Simulation summary

Compound	Symmetry	System	Method	CBM depth below vacuum [eV]
(110) bixbyite scandium oxide surface	-	top layer ScO2, then Sc2O2, from the bulk band edges	r²SCAN	1.5
BaLaAuTe3	Cmcm	(001) surface, ending in half a plane of BaAuTe over Te, from the bulk band edges	r2SCAN+rVV10	3.6